HSE12s run on Mn2CoZn, (110)-oriented slab, ~8 Å thick finished: density of states within about 0.2 eV of the Fermi level = 0.319 states/eV per atom, spin polarisation near the Fermi level = -2.66 %, largest spin moment on one atom = 4.321 μB
DFT (PBEsol) run on LaScAgGa in F-43m, (110) surface, 7.6 Å film finished: density of states within about 0.2 eV of the Fermi level = 1.069 states/eV per atom
DFT (PBEsol) run on Co3Pt4Cu in P4/mmm, No. 123, (110) slab, 9.5 Å thick film finished: density of states within about 0.2 eV of the Fermi level = 1.141 states/eV per atom, spin polarisation near the Fermi level = -67.00 %, largest spin moment on one atom = 2.057 μB
DFT (r2SCAN) run on HfNi7As2 in I4/mmm, No. 139, (100) slab, 5.6 Å thick film finished: density of states within about 0.2 eV of the Fermi level = 0.667 states/eV per atom
DFT-LDA run on La2RhSn4 in Amm2, No. 38, (010) slab, 11.5 Å thick film finished: density of states within about 0.2 eV of the Fermi level = 0.748 states/eV per atom
DFT (PBEsol) run on YHf4Co5 in P4/mmm, No. 123 finished: density of states within about 0.2 eV of the Fermi level = 0.956 states/eV per atom, largest spin moment on one atom = 0.268 μB
DFT (PBEsol) run on ZrTiAs2 in P-3m1, No. 164, (11-20) slab, 9.2 Å thick film finished: density of states within about 0.2 eV of the Fermi level = 0.673 states/eV per atom
hybrid DFT (HSE06) run on CaCu2In in Pmma, No. 51, (001) slab, 7.2 Å thick film finished: density of states within about 0.2 eV of the Fermi level = 0.518 states/eV per atom